First-principles data

harmonic transition-state theory on rev-vdW-DF2 gives the decomposition of surface-bound MoOCl₃ to surface-bound MoOCl₂ and Cl on Mo(110) with 10.7 coadsorbed CO per nm² (1.12 nm² surface supercell) (remark: this method missed its lab check on clean surfaces' barriers; an adsorbed state may be short-lived; it may split as it lands; the saddle has no imaginary mode on a rigid slab; may be too fast, as any rise to the separated fragments isn't counted) a log10 of the forward rate constant in s⁻¹ (200 °C) of 13.0, a log10 of the forward rate constant in s⁻¹ (300 °C) of 13.1 and a log10 of the forward rate constant in s⁻¹ (400 °C) of 13.1.